DFT results

HSE06 gives Bi substituting for Cd (site 2 of 3) in Cd2HgS3 (P1) (1 in 12) (remark: doubtful: it includes the strain energy of another functional's geometry) a substitution energy of 2.60 eV.
HSE06 predicts that the point defect Cd_Li (3-fold site) in TiLi2TeO6 (R3) (1 out of 8) (remark: doubtful: it includes the strain energy of another functional's geometry) has a substitution energy of 3.75 eV.
optB88-vdW predicts that the point defect Pt_Rh (11-fold site) in Rh6ScP4 (P-6) (1 out of 18) (remark: doubtful: it includes the strain energy of another functional's geometry) has a substitution energy of 0.51 eV.
rVV10 predicts that P substituting for Se (site 4 of 4) in HfZr2TaSe8 (C2/m) (1 in 16) has a substitution energy of 1.50 eV.
r²SCAN+D3(BJ) gives the point defect Ca_Ag (site 2 of 2) in 4H-elemental silver (1 out of 36) (remark: doubtful) a substitution energy of -0.58 eV.
PET-OMat-S (machine-learned potential) gives Ge substituting for Si (site 1 of 2) in CaLaAgSi3 (Fmmm) (1 in 12) a substitution energy of -0.01 eV.
r²SCAN+rVV10 gives Ir substituting for Co in Sr2CoTaO6 (Fm-3m) (1 in 4) (remark: doubtful) a substitution energy of 3.26 eV.
r²SCAN+rVV10 gives the point defect Pd_Co in GaCo2Fe (Fm-3m) (1 out of 16) a substitution energy of -0.26 eV.
r2SCAN gives Cd substituting for In in InGaZnO4 (R3m) (1 in 4) a substitution energy of 3.11 eV.
r2SCAN predicts that the point defect Hf_La in LuLaCs2S4 (P-3m1) (1 out of 4) has a substitution energy of 2.13 eV.
SevenNet-0 (machine-learned potential) predicts that the point defect S_O in AuY2P2O (C2/m) (1 out of 6) has a substitution energy of 3.22 eV.
HSE06 predicts that the point defect Sb_Se in Zn3MgSe4 (P-43m) (1 out of 16) (remark: doubtful: it includes the strain energy of another functional's geometry) has a substitution energy of 3.28 eV.
PBEsol gives the point defect Sr_Eu in LaEuI4 (C2/c) (1 out of 4) a substitution energy of -0.25 eV.
PET-MAD-S 1.6 (machine-learned potential) predicts that In substituting for Sn in NbNi2Sn (Fm-3m) (1 in 8) has a substitution energy of 0.00 eV.
r2SCAN gives the point defect Pb_Sn in Ruddlesden–Popper Sn2Ba3O7 (1 out of 4) a substitution energy of 2.85 eV.
r²SCAN+SOC predicts that the point defect Zn_Al in AlAu2Ca (Pnma) (1 out of 8) (remark: doubtful: it includes the strain energy of another functional's geometry) has a substitution energy of 0.46 eV.